First-principles data

compound & case & functional & B-C distance at the transition state (a bond that the reaction forms) [Å] & H-Si distance at the transition state (a bond that the reaction forms) [Å] & B-H distance at the transition state (a bond that the reaction breaks) [Å] & lower bound on the transition state's imaginary frequency [cm-1] \\
\hline
stepped 4H-SiC(000$\bar{1}$) surface with bilayer steps, H-terminated except at the reaction site & reaction BH3(g) → BH2* + H* (dissociative adsorption; BH2 goes to the C atom and H to the Si atom) at an atom of a step's edge and a top atom bonded to it (bare Si and bare C), 2.62 nm² simulation cell & r²SCAN+rVV10 & 1.70 & 2.53 & 1.25 & 153 \\